Cd1 Sb1 (space group Pbca), -3% biaxial strain in the (010) plane, other dimensions held by DFT (PBE) → average nearest-neighbor distance ⟨dNN⟩ 2.806 Å, shortest center-to-vertex distance in the Sb coordination polyhedron 2.806 Å, maximum first-shell bond length around antimony 3.103 Å
Ge1 Si1 (space group R3m), +1% biaxial strain in the (11-20) plane, other dimensions held by DFT (PBEsol) → average nearest-neighbor distance ⟨dNN⟩ 2.402 Å, shortest center-to-vertex distance in the Ge coordination polyhedron 2.411 Å, maximum first-shell bond length around germanium 2.474 Å